First-principles data

compound & space group & functional & remark & formation energy [eV per atom] & measured \\
\hline
potassium hexachlorotungstate(IV) & Fm$\bar{3}$m & LDA & doubtful: it includes the strain energy of another functional's geometry & -1.54 & formation enthalpy -1380 kJ/mol (single crystal, 298 K) \\
Au$_2$In & P6$_3$/mmc & PBEsol & doubtful: it includes the strain energy of another functional's geometry & -0.09 & - \\
AuInS3 & C2/c & PBE+D3(BJ) & doubtful: it includes the strain energy of another functional's geometry & -0.28 & - \\
ordered CaTi$_{0.5}$Zr$_{0.5}$O$_3$ & P4/mmm & r²SCAN+rVV10 & doubtful: it includes the strain energy of another functional's geometry & -3.46 & - \\
Sc$_4$YInN$_6$ & Pm & PBEsol & - & -1.61 & - \\
Al$_6$N$_5$P & Cm & SevenNet-0 (machine-learned potential) & - & -1.11 & - \\
CuCoOS & Cm & BLYP & doubtful: it includes the strain energy of another functional's geometry & -0.38 & - \\
LaYAl$_2$O$_6$ & P3m1 & MACE-MPA-0 (machine-learned potential) & - & -2.91 & - \\
RbZn$_2$BO$_3$F$_2$ & R32 & SevenNet-0 (machine-learned potential) & doubtful: it relaxed to a cell whose proportions differ from the given one's by over 8% & -2.21 & - \\
tungsten tetraboride & Immm & MACE-MPA-0 (machine-learned potential) & - & -0.05 & - \\
Ti$_3$CN$_2$ & P$\bar{3}$m1 & MACE-MPA-0 (machine-learned potential) & - & -1.51 & - \\
HgAlO$_2$ & R$\bar{3}$m & optB88-vdW & doubtful: it includes the strain energy of another functional's geometry & -2.13 & - \\
AgHgBiS3 & Cc & r2SCAN & - & -0.27 & - \\
GeHfO$_4$ & P$\bar{4}$2$_1$m & PBE & - & -2.47 & - \\
Sr2TiRuO6 & I4/m & PBE & - & -2.46 & - \\
barium selenate & F$\bar{4}$3m & PBE & - & -1.40 & BaSeO4 (Pnma): formation enthalpy -280 kcal/mol (298 K) \\
Al3As2Sb & Cm & PET-OMAD-S (machine-learned potential) & - & -0.30 & - \\
antimony selenide & C2/m & MACE-MPA-0 (machine-learned potential) & doubtful: it includes the strain energy of another functional's geometry & -0.20 & Sb2Se3 (orthorhombic, Pnma): formation enthalpy -127.6 kJ/mol (298 K) \\
SnMoSe$_4$ & P2/m & rev-vdW-DF2 & - & -0.33 & - \\
palladium silicide & P$\bar{6}$2m & PET-OMat-S (machine-learned potential) & - & -0.69 & formation enthalpy -240 kJ/mol, or -0.828 eV/atom (298 K) \\
ordered Nb$_{0.25}$Ta$_{0.75}$Si & Pmmm & r2SCAN & - & -0.26 & - \\
Al$_3$P$_2$As & P3m1 & PBE & - & -0.58 & - \\
Cr$_5$Mn$_5$Ni$_2$O$_{16}$ & Cm & PBE+U & - & -2.07 & - \\
Na4SbVAs4 & I222 & MS2 & doubtful: it includes the strain energy of another functional's geometry & -0.33 & - \\